{"compound": "4H-SiC", "space_group": "P63mc", "system": "Si on C's site next to a vacancy of C, 4H polytype, charge +2, C1 symmetry, local vibrational mode: the highest of 2, in a phonon gap", "method": "PBEsol at r²SCAN's lattice", "remark": "its lab check passed, but had no case like this", "harmonic frequency ω [1/cm]": 648}